Computed values

- Pt(acac)2/(CH3)3CNH2 thermal ALD process for Pt on Pt(111), doses: 10 Pa for 2 s then 100 Pa for 10 s, with 5 s purges, acac: acetylacetonate: a mean-field microkinetic model on optB88-vdW//rev-vdW-DF2 (worse than guessing on published processes) (remark: this model missed its lab check; the model has no sink for the precursor's carbon, so any that stays limits growth; no growth of Pt, with solid C favoured; that may be false, as this functional puts deposition too far uphill) net Pt growth per cycle at 100 °C 0.00 atoms/nm², net Pt growth per cycle at 200 °C 0.00 atoms/nm², net Pt growth per cycle at 300 °C 0.00 atoms/nm²